crystal, symmetry, system, expt., functional, remark, result
Sr3Li2Mg2P4, P-3m1, -, -, r2SCAN, -, lowest zone-center optical phonon frequency (negative if imaginary) 72.20 cm-1
ordered Mg0.25Hg0.75S, P3m1, -, -, HSE06, -, lowest zone-center optical phonon frequency (negative if imaginary) 24.46 cm-1
ordered In0.2Ga0.8P0.6Sb0.4, R3m, +3% isotropic strain within the (0001) plane, -, r2SCAN, -, lowest zone-center optical phonon frequency (negative if imaginary) 39.92 cm-1
KZn4P2As, P4/mmm, -, -, r2SCAN, -, lowest zone-center optical phonon frequency (negative if imaginary) 53.32 cm-1
NbNi, P4/mmm, on the lattice of VNi, -, r2SCAN, -, lowest zone-center optical phonon frequency (negative if imaginary) 236.9 cm-1
InAl2As2Bi, Pm, -, -, SevenNet-0+D3(BJ) (machine-learned potential), -, lowest zone-center optical phonon frequency (negative if imaginary) 21.20 cm-1
TaV2N, C2/m, -, -, r2SCAN, -, lowest zone-center optical phonon frequency (negative if imaginary) 176.0 cm-1
YMn2Sn2, I4/mmm, with the lattice vectors of YMn2Ge2, -, r2SCAN, -, lowest zone-center optical phonon frequency (negative if imaginary) 68.22 cm-1
ZrPdGa, P-6m2, -, -, HSE06, -, lowest zone-center optical phonon frequency (negative if imaginary) 99.64 cm-1
Ba2RhTaO6, Fm-3m, -, -, r2SCAN, -, lowest zone-center optical phonon frequency (negative if imaginary) 125.3 cm-1; orientation-averaged phonon thermal conductivity at 300 K 9.997 W/(m·K)
Mo2Co3Cu, R-3m, -, -, r2SCAN, "doubtful: the cells may be in different spin or electronic states, so their differences needn't come from the stated change", lowest zone-center optical phonon frequency (negative if imaginary) 122.5 cm-1
ScGaIn2S6, Pm, -, -, PBEsol, -, lowest zone-center optical phonon frequency (negative if imaginary) 45.58 cm-1; mean clamped-ion dielectric constant 6.469; directionally averaged long-wavelength refractive index 2.543
Sc2NiGa, P4/mmm, -, -, HSE06, -, lowest zone-center optical phonon frequency (negative if imaginary) 91.40 cm-1
ordered HgS0.25Se0.75, R3m, -, -, r2SCAN, -, lowest zone-center optical phonon frequency (negative if imaginary) 17.04 cm-1
K2AlTlTe4, I-42m, -, -, r²SCAN+D3(BJ)-ATM, -, lowest zone-center optical phonon frequency (negative if imaginary) 43.89 cm-1
CsScS2O8, P-3m1, with the lattice vectors of RbScS2O8, "unstrained CsScS2O8 (trigonal, anhydrous alum type, P321): refractive index = 1.563 (single crystal, at 589 nm, along c)", PBEsol, -, lowest zone-center optical phonon frequency (negative if imaginary) -85.43 cm-1; mean clamped-ion dielectric constant 2.748; directionally averaged long-wavelength refractive index 1.658
MgHg3Te4, P-43m, -, -, PBEsol, -, lowest zone-center optical phonon frequency (negative if imaginary) 17.77 cm-1
Heusler ScCu2In, -, +1% isotropic strain within the (001) plane, -, r2SCAN, -, lowest zone-center optical phonon frequency (negative if imaginary) 111.4 cm-1
Ga2BP3, Imm2, -, -, PBEsol, -, lowest zone-center optical phonon frequency (negative if imaginary) 102.2 cm-1
Pb5S4Te, R-3m, +1% biaxial strain in the (11-20) plane, -, PBEsol, -, lowest zone-center optical phonon frequency (negative if imaginary) 25.98 cm-1
GaAlN2, P4/nmm, at 2 GPa, -, PBEsol, -, lowest zone-center optical phonon frequency (negative if imaginary) 158.8 cm-1; orientation-averaged phonon thermal conductivity at 300 K 20.03 W/(m·K); phonon thermal conductivity κph in the plane normal to c at 300 K 22.32 W/(m·K); c-axis lattice thermal conductivity at 300 K 15.45 W/(m·K); average κL at 300 K (isotopically pure) 20.14 W/(m·K)
LiTlHfF6, P312, -, -, PET-OMat-S (machine-learned potential), -, lowest zone-center optical phonon frequency (negative if imaginary) 42.14 cm-1
BeZn4Se2Te3, Cm, under 1 GPa pressure, -, r2SCAN, -, lowest zone-center optical phonon frequency (negative if imaginary) 48.51 cm-1; mean clamped-ion dielectric constant 7.169; directionally averaged long-wavelength refractive index 2.678
Sc2FeRuIn2, Amm2, [100] axis strained uniaxially by +1.2%, -, SOGGA, -, lowest zone-center optical phonon frequency (negative if imaginary) 110.3 cm-1
WCl6, R-3, at 8 GPa, -, HSE06+D3, -, lowest zone-center optical phonon frequency (negative if imaginary) 115.3 cm-1
ordered Cd0.2Hg0.6Zn0.2S, R3m, -, -, Stillinger-Weber (force field), -, lowest zone-center optical phonon frequency (negative if imaginary) 35.26 cm-1
Hf2SnSe6, P-3m1, "+1.5% biaxial strain parallel to (0001), zero out-of-plane strain", -, PET-MAD-S 1.6+D3(BJ) (machine-learned potential), -, lowest zone-center optical phonon frequency (negative if imaginary) 16.86 cm-1
Mg3NbIr4, P4/mmm, -, -, SevenNet-0 (machine-learned potential), -, lowest zone-center optical phonon frequency (negative if imaginary) 56.13 cm-1
Ti3NbAl2N2, P3m1, -, -, PET-MAD-S 1.6 (machine-learned potential), -, lowest zone-center optical phonon frequency (negative if imaginary) 101.0 cm-1
ordered Ba0.5Ca0.5AuAg, P-3m1, under 8 GPa pressure, -, HSE06, -, lowest zone-center optical phonon frequency (negative if imaginary) 54.76 cm-1
Mg5InGa, P4/mmm, -, -, SevenNet-0 (machine-learned potential), -, lowest zone-center optical phonon frequency (negative if imaginary) 66.27 cm-1
Si2CN4, Aea2, +1.2% uniaxial strain along [100], -, r2SCAN, -, lowest zone-center optical phonon frequency (negative if imaginary) 100.1 cm-1